Simulation summary

BaZn<sub>2</sub>Ga<sub>6</sub> (space group #123) by r²SCAN (remark: doubtful) → mean density of states in a window of roughly ±0.4 eV centred on E<sub>F</sub> 0.326 states/eV per atom
orthorhombic Cu<sub>2</sub>GeSe<sub>3</sub> (space group #44), Ge-site Si (Si<sub>Ge</sub>), 1/5 substitution by HSE (remark: doubtful: the average over energy may be far from the value at the Fermi level itself, and can even change the other way) → mean density of states in a window of roughly ±0.4 eV centred on E<sub>F</sub> 0.043 states/eV per atom
L12 AuCu3 (space group Pm-3m), Pb substituting for Au, 1 in 8 by GGA-PBEsol → mean density of states in a window of roughly ±0.4 eV centred on E<sub>F</sub> 0.290 states/eV per atom
Si3C4 (space group Imm2) by r²SCAN → mean density of states in a window of roughly ±0.4 eV centred on E<sub>F</sub> 0.104 states/eV per atom